Calculated properties

According to r²SCAN, Pd₁₂Au₃Sb (P4/mmm, tetragonal) has a minimum palladium–gold bond distance d_min of 2.79 Å, a Pd–Pd nearest-neighbor distance of 2.79 Å and a minimum palladium–antimony bond distance d_min of 2.79 Å.